Computed values

According to TASK, a neutral Ti vacancy defect (next to 4 C and 2 N) in CN4Ti5 in I4/mmm, No. 139 (calculated in a cell of 50 atoms) has an average DOS within approximately ±0.4 eV of the Fermi level of 0.323 states/eV per atom.
According to DFT (LDA), the RhRu2(10-11) surface in P-3m1, No. 164 (9.2 Å thick film) (remark: doubtful: it includes the strain energy of another functional's geometry) has a surface formation energy of 3.5 J/m2.
According to SevenNet-l3i5 (machine-learned potential), a Bi substitutional on Sb in famatinite Cu3S4Sb in I-42m, No. 121 (sublattice concentration 1/4) has a substitution energy E_sub of 0.2 eV.
According to PET-OMat-S (machine-learned potential), CoIr2MoSi3Ti2 in Amm2, No. 38 has a mean atomic volume of 14 Å³ per atom.
At the HSE03+SOC level, the BiPt2Y2(100) surface in P4/mbm, No. 127 (3.9 Å thick film) (remark: doubtful: it includes the strain energy of another functional's geometry) shows a surface formation energy of 1.2 J/m2.
According to hybrid DFT (HSE06), a neutral Mo antisite on the Se site (next to 4 Mo) in Chevrel-phase Mo6Se8Y (calculated in a cell of 30 atoms) has an average DOS within approximately ±0.4 eV of the Fermi level of 0.023 states/eV per atom.
At the DFT-PBEsol level, a neutral Zr antisite on the Co site in BCo6Zr2 in Fm-3m, No. 225 (36-atom supercell, referenced to the pure elements) shows a ΔE_f of 1.8 eV.
According to DFT (r2SCAN), a Mn substitutional on Ru in AlFeRu2 in R-3m, No. 166 (sublattice concentration 1/16) (remark: doubtful: it includes the strain energy of another functional's geometry) has a substitution energy E_sub of 0.4 eV.